Calculated properties

Calculations on CrPd9Bi2 in #123 with r²SCAN yield a minimum Cr–Pd interatomic distance of 2.76 angstrom, a NN Pd–Pd separation of 2.76 angstrom and a minimum Pd–Bi interatomic distance of 2.85 angstrom. With r²SCAN, we obtain for SrPd4Ga6 in #187 a minimum Pd–Ga interatomic distance of 2.56 angstrom and a minimum Sr–Ga interatomic distance of 3.27 angstrom. Calculations on AgPd3Cl8 in #12 with r²SCAN+rVV10 yield a minimum Pd–Cl interatomic distance of 2.30 angstrom and a minimum Ag–Cl interatomic distance of 2.44 angstrom. With r²SCAN, we obtain for Sr4Pd2Zn in #8 a minimum Pd–Zn interatomic distance of 2.63 angstrom, a NN Pd–Pd separation of 2.89 angstrom, a minimum Sr–Pd interatomic distance of 3.07 angstrom and a minimum Sr–Zn interatomic distance of 3.15 angstrom. Calculations on YbIn2Se4 in #66 with r²SCAN+rVV10 yield a minimum In–Se interatomic distance of 2.57 angstrom and a minimum Yb–Se interatomic distance of 3.08 angstrom. Calculations on LiTlCeBr6 in #163 with r²SCAN+rVV10 yield a minimum Li–Br interatomic distance of 2.74 angstrom, a minimum Ce–Br interatomic distance of 2.79 angstrom and a minimum Tl–Br interatomic distance of 3.22 angstrom. Calculations on Sc2Pt3Al5 in #36 with r²SCAN yield a minimum Pt–Al interatomic distance of 2.48 angstrom, a minimum Sc–Pt interatomic distance of 2.71 angstrom and a minimum Sc–Al interatomic distance of 2.93 angstrom. With r²SCAN+rVV10, we obtain for K5H3Br2 in #12 a minimum K–H interatomic distance of 2.65 angstrom and a minimum K–Br interatomic distance of 3.26 angstrom. Calculations on Ti3Pt4Cu in #51 with r²SCAN yield a minimum Ti–Pt interatomic distance of 2.66 angstrom and a minimum Pt–Cu interatomic distance of 2.71 angstrom. Calculations on Bi7Sb5 in #8 with r²SCAN+rVV10 yield a minimum Bi–Sb interatomic distance of 2.99 angstrom and a NN Bi–Bi separation of 3.06 angstrom. Calculations on BaSr3Ca4 in #71 with r²SCAN yield a minimum Sr–Ca interatomic distance of 3.84 angstrom, a minimum Ba–Ca interatomic distance of 3.92 angstrom and a NN Sr–Sr separation of 3.95 angstrom. With r²SCAN, we obtain for BaMg4Sn3 in P4/mmm a NN Sn–Sn separation of 2.88 angstrom, a minimum Mg–Sn interatomic distance of 2.91 angstrom and a minimum Ba–Sn interatomic distance of 3.75 angstrom. With r²SCAN+rVV10, we obtain for Y4CoAt5 in C2/m a minimum Y–Co interatomic distance of 2.63 angstrom and a minimum Y–At interatomic distance of 3.19 angstrom. Calculations on KZnSbSe3 in P21/m with r²SCAN+rVV10 yield a minimum Zn–Se interatomic distance of 2.46 angstrom, a minimum Sb–Se interatomic distance of 2.60 angstrom and a minimum K–Se interatomic distance of 3.31 angstrom. With r²SCAN+rVV10, we obtain for Cs2PdRh2S4 in Fmmm a minimum Rh–S interatomic distance of 2.33 angstrom, a minimum Pd–S interatomic distance of 2.35 angstrom and a minimum Cs–S interatomic distance of 3.59 angstrom. Calculations on Pd2Ag2Bi in C2/m with r²SCAN yield a NN Ag–Ag separation of 2.76 angstrom, a minimum Pd–Ag interatomic distance of 2.84 angstrom and a minimum Pd–Bi interatomic distance of 2.86 angstrom. Calculations on Sc2Ta4Sn3C3 in #15 with r²SCAN yield a minimum Ta–C interatomic distance of 2.17 angstrom, a minimum Sc–C interatomic distance of 2.30 angstrom and a minimum Sc–Sn interatomic distance of 2.97 angstrom. With r²SCAN+rVV10, we obtain for Am2OCl8 in #71 a minimum Am–O interatomic distance of 2.02 angstrom and a minimum Am–Cl interatomic distance of 2.49 angstrom. Calculations on Hf8MnCo2 in #12 with r²SCAN yield a minimum Hf–Co interatomic distance of 2.40 angstrom and a minimum Hf–Mn interatomic distance of 2.58 angstrom. With r²SCAN+U, we obtain for Li3Ni3FeO8 in #2 a minimum Ni–O interatomic distance of 1.86 angstrom, a minimum Fe–O interatomic distance of 2.00 angstrom and a minimum Li–O interatomic distance of 2.00 angstrom. Calculations on Na3TbHo2S6 in #12 with r²SCAN yield a minimum Ho–S interatomic distance of 2.73 angstrom, a minimum Tb–S interatomic distance of 2.75 angstrom and a minimum Na–S interatomic distance of 2.90 angstrom. Calculations on Ba4GeBr4 in #12 with r²SCAN+rVV10 yield a minimum Ba–Ge interatomic distance of 3.13 angstrom and a minimum Ba–Br interatomic distance of 3.25 angstrom. With r²SCAN, we obtain for Hf2ZrIr3 in #65 a minimum Hf–Ir interatomic distance of 2.78 angstrom and a minimum Zr–Ir interatomic distance of 2.82 angstrom. Calculations on Ag2CdIBr3 in #1 with r²SCAN+rVV10 yield a minimum Cd–Br interatomic distance of 2.62 angstrom, a minimum Ag–Br interatomic distance of 2.67 angstrom and a minimum Cd–I interatomic distance of 2.78 angstrom.